Calculated properties

With HSE06, we obtain for interstitial Cu at the Σ7 (321)[-111] symmetric tilt grain boundary in diamond-cubic Si (charge +1, one solute atom per 1.66 nm²) (remark: not checked against measurements; no finite-size charge correction) a segregation energy from an interstitial site in bulk Si (negative if bound) (most stable site) of -0.47 eV.